First-principles data

compound & symmetry & system & theory & average volume per atom [Å³ per atom] \\
\hline
Fe4CoNi15 & P4/mmm & - & EAM (force field) & 11 \\
magnesium cadmium mercury telluride (Mg2CdHg2Te5) & F222 & - & PBEsol & 34 \\
AlGa2In3P3Sb3 & P31c & - & r2SCAN & 27 \\
Ta4Nb7 & P-1 & at 12 GPa & r2SCAN & 17 \\
tin telluride (Sn2Te3) & R-3m & - & rVV10 & 34 \\
Ba2AuS2Br & R-3m & - & SCAN & 37 \\
Hf11Ru & Immm & -1.2% biaxial strain in the (010) plane & r2SCAN & 21 \\
intermetallic FePt2Cd & P4/mmm & - & PET-OMat-S (machine-learned potential) & 16 \\
AgC2GeMo4 & P-6m2 & - & MS-B86bl & 14 \\
B2Bi5Ga2In & R3m & - & r2SCAN & 29 \\
dysprosium platinum antimonide (DyPtSb) & I-4m2 & uniaxial strain ∥ [001]: -1% & MACE-MPA-0 (machine-learned potential) & 24 \\
AlClS & R3m & - & LDA & 22 \\